HCOO* on Ir(111) bearing 2.5 pre-adsorbed N,N′-dimethylacetamidinate (Me-amd) ligands per nm² (1.61 nm² cell, Me-amd: N,N'-dimethylacetamidinate) was studied in rev-vdW-DF2, where its nearest-neighbour O_ads–Ir_surf distance equals 2.15 Å, its oxygen–carbon bond length in the adsorbate equals 1.26 Å and its carbon–hydrogen bond length in the adsorbate equals 1.11 Å.
The etch step (*Ge)2GeF2 + H(g) → (*Ge)GeHF2 + *Ge• (H• breaking the Ge-Ge back bond; once the site has reacted with 1 F2) on Ge(111) with a single fluorine atom chemisorbed on each first-layer germanium atom (1.25 nm² cell) was studied in r²SCAN+rVV10 (remark: an adsorbed atom starts beneath the surface), where its final-state length of the newly formed Ge–H bond equals 1.52 Å.
A Ga atom (bonded to 5 O at 1.86 to 2.08 Å) in amorphous oxide of In and Ga in the atomic ratio 1:1 (defect-free, quenched sample 8) was studied in r²SCAN with semicore states (remark: such values missed their lab check; a learned potential made the glass), where its nuclear quadrupole coupling constant C_Q of ⁷¹Ga equals -21.3 MHz.
Within RPBE ΔSCF on r²SCAN+rVV10 geometries, a surface Ta atom (bonded to 5 N, and to O of the adsorbate; 0.6 Å below the adsorbate-free surface's top heavy atom; one of 3 alike) beside intact adsorbed Si(OEt)4 on bare cubic TaN(100), distorted (coverage 0.65 per nm²) (remark: its lab check passed, but had no case like this; the thin slab distorts; the surface is metastable, as it has a lower form; the slab is probably too thin, so it may be 0.4 eV off; its calibration, in a metal, may not carry over) is found to have a Ta 4f7/2 binding energy (referenced to the Fermi level, calibrated to one measured line) of 23.83 eV.